Computed values

Hf2TiS2Se4 in P-3m1, trigonal, Hf-site vanadium, 1 out of 8 by MS-B86bl (remark: doubtful: it includes the strain energy of another functional's geometry) → substitution energy 2.2 eV
CuHf2Bi3 in P-4m2, tetragonal, Bi-site Ge (8-fold site), 1 out of 12 by HSE → substitution energy 0.2 eV
Zr6C5 in C2/m, monoclinic, C-site Ge (site 1 of 3), 1 out of 15 by GGA-PBEsol → substitution energy 2.6 eV
Cu2ZnSnS4 in I-4, Bi substituting for S, 1 in 16 by MACE-MPA-0 (machine-learned potential) → substitution energy 1.8 eV